First-principles data

- bilayer of WSiGeN4 (N-Si-N-W-N-Ge-N from the bottom) on WSiGeN4 (N-Ge-N-W-N-Si-N from the bottom) midway between AbBcBbA BaAcAaB and AbBcBbA CbBaBbC stacking, registry given bottom first, anions in caps: HSE06-D3(BJ) on r2SCAN+rVV10 geometries (remark: not checked against measurements; sensitive to the layer spacing, which this method didn't relax) relative stacking energy, referenced to AbBcBbA BaAcAaB 62.94 meV per unit cell